Crystal; Symmetry; Case; Functional; Remark; Formation energy [eV]
NiCuSn2; Pmma, orthorhombic; neutral copper vacancy, 32-atom supercell, elemental reference states; DFT-r2SCAN; -; 0.61
MoSi2C3; P63mc, hexagonal; neutral carbon vacancy (next to 3 Mo and 1 Si), 48-atom supercell, elemental reference states; DFT (LDA); doubtful: it includes the strain energy of another functional's geometry; 1.07
La4SbAs2Te; P2/m, monoclinic; neutral antimony vacancy, 32-atom supercell, elemental reference states; DFT-PBEsol; -; 3.15
CaMg8Al4; C2/m; neutral Mg-on-Al antisite, 26-atom cell, from the pure elements; DFT (LDA); doubtful: it includes the strain energy of another functional's geometry; 0.09